Simulation summary

thermal atomic layer deposition of Mo on Mo(110) from MoCl₄ and N₂H₄, with MoCl₄ dosed first (doses: 10 Pa for 2 s then 100 Pa for 10 s, with 5 s purges) was studied in a mean-field microkinetic model on RPBE//rev-vdW-DF2 (worse than guessing on published processes) (remark: this model missed its lab check; saturation is unsure, as dense layers rebuild the surface; no growth of Mo; that may be false, as this functional puts deposition too far uphill), where its net Mo growth per cycle (200 °C) equals 0.00 atoms/nm² and its net Mo growth per cycle (300 °C) equals -0.030 atoms/nm².